With r2SCAN+rVV10, we obtain for the reaction SiMe2(C2H4CF3)(NMe2) → SiMe2(C2H4CF3)* + NMe2* (SiMe2(C2H4CF3)(NMe2) = (dimethylamino)dimethyl(3,3,3-trifluoropropyl)silane) on bare Ru(0001) surface (1.01 nm² cell) (remark: not checked against measurements) a ΔEr for forming the adsorbed products from the non-interacting reactants, with the surface annealed of -2.33 eV.

Calculations on MoCl* + * → Mo* + Cl* on Mo(321), with * a surface site with rev-vdW-DF2 (remark: this method puts whole depositions too far uphill) yield a reaction energy with each species adsorbed separately of -0.07 eV.

Calculations on the reaction O-Sn(NMe2)3* + H → O-Sn(NMe2)2* + HNMe2 (ligand's removal by a hydrogen atom; following O-H* + Sn(NMe2)4 → O-Sn(NMe2)3* + HNMe2; the grafted Sn is bonded to one O of the surface) on OH-terminated α-cristobalite SiO2(101), 4.9 single SiOH/nm² (1.63 nm² cell) with HSE06-D3(BJ)//r2SCAN+rVV10 (remark: not checked against measurements) yield an E(separated products) − E(separated reactants) of -1.64 eV, a reaction energy for the lowest-energy site found, between separated reactants and separated products of -1.78 eV, a ΔE_rxn from the separated reactants to the adsorbed products, prior to desorption of -2.54 eV and an E_des of the gaseous product of 0.90 eV.

Calculations on the formation of Al(N(CH3)3)* and H* from AlH(N(CH3)3)* on the (111) face of rhodium with rev-vdW-DF2 (remark: this method puts whole depositions too far uphill) yield a reaction energy with each species adsorbed separately of -0.08 eV.

Calculations on the etch step (*N)SiF3 + HF(g) + NH3(g) → *NH + NH3(g) + SiF4(g) (HF breaking the last Si-N back bond, with NH3 as the proton's relay; once the site has reacted with 2 HF; the site also has a dative bond to *NH2) on non-crystalline Si3N4 with surface concentrations [NH2] = 4.3 nm⁻² and [NH] = 4.3 nm⁻² (at the Si that starts bonded to F at 1.61, F at 1.61, F at 1.63, N at 1.73 and N at 2.15 Å, whose 1.73 Å bond breaks, 1.16 nm² cell) with HSE06-D3(BJ)//r2SCAN+rVV10 (remark: not checked against measurements; its edge-sharing tetrahedra may be unusually reactive; one patch of a glass that a learned potential made; one site of one small amorphous model; the surface is metastable, as it has a lower form) yield a net energy change from isolated reactants to isolated products of -0.39 eV.

Calculations on POF3 dissociation to PF3 + O on Ir(111) with 2.9 preadsorbed PF3 per nm² (1.03 nm² cell) with optB88-vdW//rev-vdW-DF2 (remark: not checked against measurements) yield a reaction energy with each species adsorbed separately of -0.70 eV.

Calculations on the reaction Hf(NMe2)4 → HfC8H24N4(H)* (in which the surface's O-H bond parts, with what it took from the surface in brackets; Hf(NMe2)4 = tetrakis(dimethylamido)hafnium) at a full inhibitor layer of butanethiol (bound by BuSH + OH* → C4H9S* + H2O; 3.3 per nm²), less one molecule per cell, on amorphous HfO2 surface bearing 6.7 OH groups per nm² (1.19 nm² cell) with ωB97M-V//r2SCAN+rVV10 (remark: not checked against measurements; one patch of a glass that a learned potential made) yield an E(adsorbed products) − E(separated reactants) of -2.33 eV.